Calculated properties

| Compound | Case | Functional | Remark | Reaction energy per molecule (from the uncoated surface and the gas, negative if favourable) [eV] |
|---|---|---|---|---|
| pristine (100) facet of Cu | ordered monolayer of the phosphonic acid C8H19O3P (R-PO(OH)2 → RPO3* + H2, R = octyl), 4.51 molecules per square nanometre, with 2 in the computational cell | optB88-vdW on rev-vdW-DF2 geometries | not checked against measurements | -1.98 |